Computed values

## zinc telluride (ZnTe)
HSE06 results
calculated least direct gap: 2.15 eV
density: 5.51 g/cm³
energy above competing phases: -417 meV/atom
measured: band gap 2.28 eV (298 K), density 5.636 g/cm³ (300 K)